When the TS geometry for migration of atomic nitrogen into Ru(0001) (the most weakly bound atom of an adsorbed layer of 10.5 N atoms/nm² (6 per cell), with the others left on the surface, between its most stable site up to 2.15 Å deep and that 2.15 to 4.3 Å deep) is calculated with rev-vdW-DF2, the ν_⊥(N) (lower of two modes perpendicular to the path, fixed host) is 699 cm^-1 and the higher of the two N vibrational frequencies perpendicular to the path (host atoms fixed) is 777 cm^-1.

When subsurface interstitial N under the Al-terminated RuAl(100) surface (1.4 N atoms/nm², most stable site 2.15 to 4.3 Å deep) is calculated with rev-vdW-DF2, the frequency ν of the softest of the three localized N modes with the host held fixed is 491 cm^-1, the wavenumber ν̃ of the second highest of three localised nitrogen vibrations in a static lattice is 492 cm^-1 and the N vibrational frequency (highest of three modes, frozen lattice) is 748 cm^-1.

When one nitrogen atom introduced into the amorphous Ta4N5 structure (one simulation box, energy maximum along the lowest-barrier percolating route, surrounded by Ta at 1.87, 1.93 and 2.06 Å) is calculated with r²SCAN (remark: a learned potential made the glass; no mode is imaginary here, as the unstable one also moves the host), the frequency of the lowest of three localized N vibrations with the host held fixed is 268 cm^-1, the frozen-host N vibrational frequency ν_2 (second of three in ascending order) is 654 cm^-1 and the N vibrational frequency (frozen host, highest of three modes) is 932 cm^-1.

We ran rev-vdW-DF2 on the transition state for diffusion of N into the Rh(111) surface (1.8 N atoms/nm², between its most stable site on the surface and that up to 2.15 Å deep) and found that its ν_⊥(N) (lower of two modes perpendicular to the path, fixed host) is 713 cm^-1 and its higher of the two N vibrational frequencies perpendicular to the path (host atoms fixed) is 713 cm^-1.

When the TS geometry for migration of atomic nitrogen into Cu(111) (2.0 N/nm², most stable subsurface site at depth ≤ 2.15 Å ↔ most stable site at depth 2.15–4.3 Å) is calculated with rev-vdW-DF2, the ν_⊥(N) (lower of two modes perpendicular to the path, fixed host) is 672 cm^-1 and the higher of the two N vibrational frequencies perpendicular to the path (host atoms fixed) is 679 cm^-1.

When subsurface nitrogen occupying an interstitial position in Si-terminated tetragonal WSi2(112) (1.2 N/nm², most stable site at a depth of 2.15–4.3 Å) is calculated with rev-vdW-DF2, the frequency ν of the softest of the three localized N modes with the host held fixed is 469 cm^-1, the wavenumber ν̃ of the second highest of three localised nitrogen vibrations in a static lattice is 614 cm^-1 and the N vibrational frequency (highest of three modes, frozen lattice) is 737 cm^-1.

When one nitrogen atom introduced into the amorphous Ta2N structure (in one cell, at the highest saddle of the easiest endless path, with nearby atoms Ta 1.98, Ta 2.01, Ta 2.01, Ta 2.02 Å away) is calculated with r²SCAN (remark: a learned potential made the glass; no mode is imaginary here, as the unstable one also moves the host), the frequency of the lowest of three localized N vibrations with the host held fixed is 491 cm^-1, the frozen-host N vibrational frequency ν_2 (second of three in ascending order) is 540 cm^-1 and the N vibrational frequency (frozen host, highest of three modes) is 700 cm^-1.

We ran rev-vdW-DF2 on the TS geometry for migration of atomic nitrogen into Pt(111) (2.1 × 10¹⁴ N atoms/cm², between the preferred adsorption site and the preferred site up to 2.15 Å below the surface) and found that its ν_⊥(N) (lower of two modes perpendicular to the path, fixed host) is 693 cm^-1 and its higher of the two N vibrational frequencies perpendicular to the path (host atoms fixed) is 697 cm^-1.

We ran r²SCAN on one nitrogen atom introduced into the amorphous Ta36Si14N50 structure (in one cell, at the most stable site, with nearby atoms Si 1.72, Ta 2.01, Ta 2.08, Ta 2.21 Å away) (remark: a learned potential made the glass) and found that its frequency of the lowest of three localized N vibrations with the host held fixed is 458 cm^-1, its frozen-host N vibrational frequency ν_2 (second of three in ascending order) is 609 cm^-1 and its N vibrational frequency (frozen host, highest of three modes) is 865 cm^-1.

When the transition state of nitrogen in-diffusion at the silicon-terminated ZrSi2(021) surface (axes c < a < b, 1.6 N atoms/nm², between its most stable site up to 2.58 Å deep and that 2.58 to 5.16 Å deep) is calculated with rev-vdW-DF2, the ν_⊥(N) (lower of two modes perpendicular to the path, fixed host) is 428 cm^-1 and the higher of the two N vibrational frequencies perpendicular to the path (host atoms fixed) is 684 cm^-1.

We ran rev-vdW-DF2 on the TS geometry for migration of atomic nitrogen into Ir(111) (the most weakly bound atom of an adsorbed layer of 5.2 N atoms/nm² (3 per cell), with the others left on the surface, between its most stable site up to 2.15 Å deep and that 2.15 to 4.3 Å deep) and found that its ν_⊥(N) (lower of two modes perpendicular to the path, fixed host) is 781 cm^-1 and its higher of the two N vibrational frequencies perpendicular to the path (host atoms fixed) is 840 cm^-1.

We ran rev-vdW-DF2 on subsurface interstitial N under the Si-terminated MnP-type RhSi(011) surface (axes b < a < c, 1.3 N atoms/nm², most stable site up to 2.15 Å deep) and found that its frequency ν of the softest of the three localized N modes with the host held fixed is 482 cm^-1, its wavenumber ν̃ of the second highest of three localised nitrogen vibrations in a static lattice is 567 cm^-1 and its N vibrational frequency (highest of three modes, frozen lattice) is 697 cm^-1.

We ran rev-vdW-DF2 on the TS geometry for migration of atomic nitrogen into W(110) (the most weakly bound atom of an adsorbed layer of 5.3 N atoms/nm² (3 per cell), with the others left on the surface, between its most stable site up to 2.15 Å deep and that 2.15 to 4.3 Å deep) and found that its ν_⊥(N) (lower of two modes perpendicular to the path, fixed host) is 619 cm^-1 and its higher of the two N vibrational frequencies perpendicular to the path (host atoms fixed) is 702 cm^-1.

When an extra N atom in amorphous WN (in one cell, at the most stable site, with nearby atoms W 2.00, W 2.09, W 2.17, W 2.23, W 2.33 Å away) is calculated with r²SCAN (remark: a learned potential made the glass), the frequency of the lowest of three localized N vibrations with the host held fixed is 486 cm^-1, the frozen-host N vibrational frequency ν_2 (second of three in ascending order) is 533 cm^-1 and the N vibrational frequency (frozen host, highest of three modes) is 689 cm^-1.

We ran rev-vdW-DF2 on the TS for N penetration into the Ni/Si-terminated NiSi(111) surface (axes b < a < c, the most weakly bound atom of an adsorbed layer of 10.4 N atoms/nm² (8 per cell), with the others left on the surface, between its most stable site up to 2.15 Å deep and that 2.15 to 4.3 Å deep) (remark: a whole plane shifted sideways, so it may depend on the slab's size) and found that its ν_⊥(N) (lower of two modes perpendicular to the path, fixed host) is 497 cm^-1 and its higher of the two N vibrational frequencies perpendicular to the path (host atoms fixed) is 616 cm^-1.

We ran r²SCAN on one nitrogen atom introduced into the amorphous WSi2 structure (in one cell, at the most stable site, with nearby atoms Si 1.87, Si 1.87, Si 1.92, W 2.16, W 2.17 Å away) (remark: a learned potential made the glass) and found that its frequency of the lowest of three localized N vibrations with the host held fixed is 502 cm^-1, its frozen-host N vibrational frequency ν_2 (second of three in ascending order) is 588 cm^-1 and its N vibrational frequency (frozen host, highest of three modes) is 640 cm^-1.